Computed values

| formula | space group | case | functional | result |
|---|---|---|---|---|
| 4H-SiC, doped with 10^18 cm⁻³ Al, grown at 1400 °C with anion share 1 | - | - | r²SCAN | log10 of the p-type carrier density in 1/cm³ 17.45; dopant chemical potential relative to saturation -1.10 eV |
| Si-face 3C-SiC(111) with mixed Br/H/OLi termination (1/3 ML each) under −2.3% strain | - | - | r²SCAN | ionization energy I 4.41 eV |
| hexagonal Li4PtIn intermetallic | P6/mmm, no. 191 | (21-30) face | r2SCAN meta-GGA | WF 3.3 eV |
| monoclinic SrCd2Br6 (strontium cadmium bromide) | C2/m, no. 12 | - | rev-vdW-DF2 | ρ 4.65 g/cc; decomposition energy (negative if stable) 31 meV atom⁻¹ |